B3LYP run on GeSiAs2O (Cc) finished: computed smallest direct gap = 2.145 eV
DFT (PBEsol) run on CuNiAuZn (F-43m) finished: volume = 13 Å³ per atom
DFT (PBE) run on orthorhombic tridymite (SiO2) (C2221), +1% strain along [100], no Poisson relaxation (remark: doubtful) finished: hole mass (harmonic mean over directions) = 2.346 m_e
MACE-MPA-0 (machine-learned potential) run on AuNi2Sn (Amm2) finished: bulk modulus = 128 GPa